First-principles data

LiTaO2 [#194] / a symmetry test for piezoelectricity / (e31,f²/ε)_max: 0.0 GPa / piezoelectric d coefficient for hydrostatic loading: 0.0 pC/N / highest piezoelectric charge constant in shear: 0.0 pC/N / maximum thickness-shear mode (TSM) coupling k²: 0.0 %